oxygen vacancy in a stack of a-HfO₂ between two TiN(001) electrodes, site coordinated to 3 Hf and 1 Ti, 2.2 Å from the electrode's surface plane at interface 2, 8.6×10¹³ cm⁻² | DFT (r2SCAN) (remark: one site in one model; the defect moves or rebonds away from this site) | electron transfer to the electrode from the defect (QTAIM/Bader), number of electrons: 1.08 | shortest Hf-Ti distance across the vacancy: 3.03 Å
interstitial C in a stack of monoclinic ZrO2(010) between TiN(001) electrodes with 5.5 more O per nm², 1.3 Å from the electrode's outer plane at interface 1, 9.2×10¹³ per cm² | LAK (remark: one site in one model) | electron transfer to the electrode from the defect (QTAIM/Bader), number of electrons: 1.68 | atoms-in-molecules (AIM) net charge on the carbon atom: 2.11 e
Al on Zr's site in a stack of orthorhombic Hf0.5Zr0.5O2 between TiN(111) electrodes with 5.6 more O per nm², 3.1 Å from the electrode's outer plane at interface 2, in the orthorhombic Hf0.5Zr0.5O2, at a site bonded to 6 O, 6.3×10¹³ per cm² | LAK (remark: one site in one model) | electron transfer to the electrode from the defect (QTAIM/Bader), number of electrons: -0.39 | atoms-in-molecules (AIM) net charge on the aluminum atom: 2.58 e
oxygen vacancy in a TaN(001)/m-HfO₂(001)/TaN(001) electrode stack, within the monoclinic HfO₂ layer, d = 8.9 Å from the electrode's outermost plane, interface 2, 3 Hf neighbours, 7.5×10¹³ cm^-2 | DFT (r2SCAN) (remark: one site in one model; unstable Bader basins) | electron transfer to the electrode from the defect (QTAIM/Bader), number of electrons: 0.00